First-principles data

CdPd5AlGa [I4mm, No. 107] | DFT (PBEsol) | calculated band-gap energy: 0.00 eV
Cd3Be2STe4 [Cm, No. 8], [010], [100] shear strain component = +1.5% | HSE06 hybrid DFT | calculated band-gap energy: 1.99 eV